First-principles data

Within r2SCAN, under hydrostatic pressure, AsCuMg (Pnma) is found to have a bulk modulus B under hydrostatic conditions of 86 GPa.
Within r2SCAN, under hydrostatic pressure, CGa2Mn6 (P4/mmm) is found to have a bulk modulus B under hydrostatic conditions of 100 GPa.